Compound, Case, Theory, Remark, Adsorption energy E_ads (negative = exothermic) [eV]
HfCl4 on Mo(110) bearing a (2×1) half layer of O at threefold sites, "molecular adsorption, coverage 0.89 nm⁻²", RPA@PBEsol//r²SCAN+rVV10, "not checked against measurements; at best metastable, as a reacted form is lower in r2SCAN+rVV10", -2.30